compound & symmetry & functional & result \\
\hline
RbNiRhS$_3$ & #11 & r2SCAN & electron effective mass m$_e$* along the b direction 4.3 m_e; m$_e$* (12° from [101]) 20 m_e \\
Sc$_{20}$O$_{19}$ & #87 & HSE06 & calculated band gap E$_g$ 0.0 eV \\
Rh$_2$GeAs & #11 & r2SCAN & volume per atom 15 Å3/atom \\
Ni$_8$Ir$_2$Zn & #12 & r2SCAN & formation energy 0.0 eV atom⁻¹ \\